According to r2SCAN, Be2CdHg2O5 (space group R3m) has a calculated band gap of 0.15 eV. According to v2-sregTM, Nb2ReS8Zr (space group P3m1) has a calculated band gap of 0.00 eV. At the HSE12s level, FeNbTi2V2 (space group C2/m) (-4.5% (100) biaxial strain) shows a calculated band gap of 0.00 eV. At the r2SCAN+D3(BJ) level, Y2LuAlO6 (space group R-3) shows a calculated band gap of 4.75 eV. At the r2SCAN0 level, Ag2CdSiTe4 (space group I-42m) shows a calculated band gap of 1.92 eV. According to r2SCAN+D3(BJ), ClFO6Sc2Se2 (space group Pm) has a calculated band gap of 4.51 eV. According to HSE06, F3InV (space group Pm-3m) (-3% equibiaxial strain in (111), other strain components zero) has a calculated band gap of 2.20 eV. According to LAK, CoMnSnTi (space group F-43m) (+1.5% (001) biaxial strain) has a calculated band gap of 0.32 eV.